Simulation summary

ordered Ti$_4$InN$_2$Se$_{0.5}$S$_{0.5}$ (Imm2); PET-OMAD-S (machine-learned potential); V/N 13.2 Å^3/atom